Simulation summary

Formula; Space group; Functional; ρ_calc [g/cm³]; Energy relative to competing phases [meV/atom]
FeScTaO5; Cmc21; r2SCAN+U; 5.84; 29